Computed values

We ran DFT-r2SCAN on RhCuSr2O6 (I4/m) and found that its R(450 nm) is 14 %, its R(550 nm) is 39 %, its R(633 nm) is 44 % and its R(650 nm) is 44 %.
When BaPd4Zn8 (I4/mmm) is calculated with DFT-r2SCAN, the R(450 nm) is 51 %, the R(550 nm) is 66 %, the R(633 nm) is 67 % and the R(650 nm) is 67 %.
When Al2Zn3Pd2 (C2/m) is calculated with DFT-r2SCAN, the R(450 nm) is 56 %, the R(550 nm) is 60 %, the R(633 nm) is 61 % and the R(650 nm) is 62 %.
We ran DFT-r2SCAN on NiNbSrAs2 (I-4m2) and found that its R(450 nm) is 38 %, its R(550 nm) is 45 %, its R(633 nm) is 40 % and its R(650 nm) is 39 %.
When Cu2MgSr (Pmmn) is calculated with DFT-r2SCAN, the R(450 nm) is 62 %, the R(550 nm) is 71 %, the R(633 nm) is 76 % and the R(650 nm) is 76 %.
When Ir3Co (I4/mmm) is calculated with DFT-r2SCAN, the R(450 nm) is 73 %, the R(550 nm) is 72 %, the R(633 nm) is 71 % and the R(650 nm) is 71 %.
We ran r2SCAN+rVV10 on TaNi2Te2Se (P21/m) and found that its R(450 nm) is 43 %, its R(550 nm) is 41 %, its R(633 nm) is 41 % and its R(650 nm) is 41 %.
We ran DFT-r2SCAN on LaRuRh2B (P4/mmm) and found that its R(450 nm) is 54 %, its R(550 nm) is 50 %, its R(633 nm) is 46 % and its R(650 nm) is 46 %.
When SnAl5Sr4Ba (P-6m2) is calculated with DFT-r2SCAN, the R(450 nm) is 49 %, the R(550 nm) is 54 %, the R(633 nm) is 52 % and the R(650 nm) is 51 %.
When Y3Rh4In (R-3m) is calculated with DFT-r2SCAN, the R(450 nm) is 38 %, the R(550 nm) is 41 %, the R(633 nm) is 50 % and the R(650 nm) is 52 %.
When Zr2BeP (P21/m) is calculated with DFT-r2SCAN, the R(450 nm) is 43 %, the R(550 nm) is 45 %, the R(633 nm) is 48 % and the R(650 nm) is 49 %.
When Pt7Nb (C2/m) is calculated with DFT-r2SCAN, the R(450 nm) is 67 %, the R(550 nm) is 67 %, the R(633 nm) is 69 % and the R(650 nm) is 69 %.
When Pd6YSi4 (P-6m2) is calculated with DFT-r2SCAN, the R(450 nm) is 49 %, the R(550 nm) is 44 %, the R(633 nm) is 47 % and the R(650 nm) is 50 %.
When AuRh5Y6 (Cmmm) is calculated with DFT-r2SCAN, the R(450 nm) is 36 %, the R(550 nm) is 42 %, the R(633 nm) is 56 % and the R(650 nm) is 58 %.
When AlCu2LaSi (P4/nmm) is calculated with DFT-r2SCAN, the R(450 nm) is 46 %, the R(550 nm) is 48 %, the R(633 nm) is 47 % and the R(650 nm) is 47 %.
We ran DFT-r2SCAN on AlAg2Ca6 (Fmmm) and found that its R(450 nm) is 47 %, its R(550 nm) is 74 %, its R(633 nm) is 77 % and its R(650 nm) is 78 %.
We ran DFT-r2SCAN on Ga3Ir4ZrCa2 (P-4m2) and found that its R(450 nm) is 43 %, its R(550 nm) is 50 %, its R(633 nm) is 53 % and its R(650 nm) is 53 %.
We ran DFT-r2SCAN on NbPt12Ga3 (P4/mmm) and found that its R(450 nm) is 62 %, its R(550 nm) is 63 %, its R(633 nm) is 60 % and its R(650 nm) is 60 %.
We ran DFT-r2SCAN on PdHfSc2 (P4/mmm) and found that its R(450 nm) is 50 %, its R(550 nm) is 50 %, its R(633 nm) is 63 % and its R(650 nm) is 64 %.
When CaGe3 (I4/mmm) is calculated with DFT-r2SCAN, the R(450 nm) is 63 %, the R(550 nm) is 62 %, the R(633 nm) is 69 % and the R(650 nm) is 70 %.
When Rh4Sr3As4 (I-43m) is calculated with DFT-r2SCAN, the R(450 nm) is 39 %, the R(550 nm) is 44 %, the R(633 nm) is 50 % and the R(650 nm) is 51 %.
When ZnScY2N (P4/mmm) is calculated with DFT-r2SCAN, the R(450 nm) is 47 %, the R(550 nm) is 46 %, the R(633 nm) is 45 % and the R(650 nm) is 46 %.
We ran DFT-r2SCAN on Zn10MgSc (Pmmm) and found that its R(450 nm) is 64 %, its R(550 nm) is 60 %, its R(633 nm) is 59 % and its R(650 nm) is 59 %.
When YScIr2Ge4 (Immm) is calculated with DFT-r2SCAN, the R(450 nm) is 45 %, the R(550 nm) is 45 %, the R(633 nm) is 43 % and the R(650 nm) is 42 %.
When Ga4Mg7Ba3 (C2/m) is calculated with DFT-r2SCAN, the R(450 nm) is 56 %, the R(550 nm) is 55 %, the R(633 nm) is 59 % and the R(650 nm) is 60 %.
We ran DFT-r2SCAN on BaRhIrB2 (I-4m2) and found that its R(450 nm) is 35 %, its R(550 nm) is 36 %, its R(633 nm) is 35 % and its R(650 nm) is 35 %.
When Pt3Pd4Hf (Immm) is calculated with DFT-r2SCAN, the R(450 nm) is 58 %, the R(550 nm) is 67 %, the R(633 nm) is 64 % and the R(650 nm) is 64 %.
When Zr3Ir2PdZn2Al (Amm2) is calculated with DFT-r2SCAN, the R(450 nm) is 54 %, the R(550 nm) is 56 %, the R(633 nm) is 51 % and the R(650 nm) is 51 %.
We ran DFT-r2SCAN on CaLaPtSi3 (Fmmm) and found that its R(450 nm) is 43 %, its R(550 nm) is 49 %, its R(633 nm) is 46 % and its R(650 nm) is 45 %.
We ran DFT-r2SCAN on SrGa2Sn (Pnma) and found that its R(450 nm) is 57 %, its R(550 nm) is 59 %, its R(633 nm) is 62 % and its R(650 nm) is 63 %.
When In2Cu5Ba (Immm) is calculated with DFT-r2SCAN, the R(450 nm) is 54 %, the R(550 nm) is 70 %, the R(633 nm) is 75 % and the R(650 nm) is 75 %.
We ran DFT-r2SCAN on RuNb6Ta (I4/mmm) and found that its R(450 nm) is 60 %, its R(550 nm) is 64 %, its R(633 nm) is 64 % and its R(650 nm) is 64 %.